First-principles data

freestanding (-111)-oriented monoclinic ZrO$_{2}$ (P21/c) thin film with a thickness of 6 cation layers, with 2 H2O taken up on each face, doped with 1 Al for Zr and 1 interstitial H per 44 Å² cell, dopants in the middle layers
functional: PBEsol on r2SCAN+rVV10 geometries
remark: not checked against measurements
Al dopant formation energy with α-Al2O3 and H$_{2}$O as sources and monoclinic ZrO$_{2}$ as sink: 1.006 eV per Al